wurtzite ZnO(101̄0) fluorinated to 11.9 F/nm², surface Zn atom (bonded to O and 2 F, and to O of the adsorbate; 0.9 Å below the adsorbate-free surface's top heavy atom) beside intact adsorbed EtOH, 0.75 nm⁻² coverage
functional: r²SCAN on r²SCAN+rVV10 geometries
remark: the surface is metastable, as it has a lower form
Q_Bader of Zn (ground state): 1.41 e
Bader charge on Zn in the core-hole state, including the charge of the hole: 2.01 e

amorphous InGaZnO4, O atom (bonded to 1 In, 1 Ga and 1 Zn; 3.34 Å from the defect) at an O vacancy holding one H (charge -1; as H on metal; the missing O was bonded to 1 In, 1 Ga and 1 Zn; nearest metals Ga at 1.7 Å, Zn at 1.7 Å, In at 2.4 Å, Ga at 2.6 Å and In at 2.9 Å)
functional: LAK on r²SCAN geometries
remark: such values missed their lab check; a learned potential made the glass; it may ionize in a larger cell; metals trap two of the electrons, and in HSE06 such forms are almost never as stable as charge +1; the sign means little, as η is near 1
nuclear quadrupole coupling constant C_Q of ¹⁷O: 2.61 MHz